First-principles data

Crystal	Case	Method	D(E) averaged from about 0.2 eV below to about 0.2 eV above EF [states/eV per atom]	Degree of spin polarisation around EF [%]	Maximum spin magnetic moment on a single atom [Bohr magnetons]
Nb2Mn	(0001) film, about 11 Å thick ({111} on the underlying cubic axes), with Ti for the outermost Nb	DFT-PBE	1.185	-19.09	1.025